{"compound": "gas-phase protolysis ScCp2Cl + HBr → ScCp2Br + HCl", "method": "ωB97X-D3(BJ)", "first reactant's reacting Sc–Cl bond length [Å]": 2.37, "Sc–Cl Mayer bond order in the first reactant (reacting bond)": 1.00, "Hirshfeld charge q_Sc in reactant 1 [e]": 0.44, "d(H–Br) of the reacting bond in the second reactant [Å]": 1.42, "H–Br Mayer bond order in the second reactant (reacting bond)": 0.99}
{"compound": "gas-phase insertion ScCp2Cl + SiH2 → Sc(SiH2Cl)Cp2", "method": "ωB97X-D3(BJ)", "first reactant's reacting Sc–Cl bond length [Å]": 2.37, "Sc–Cl Mayer bond order in the first reactant (reacting bond)": 1.00, "Hirshfeld charge q_Sc in reactant 1 [e]": 0.44}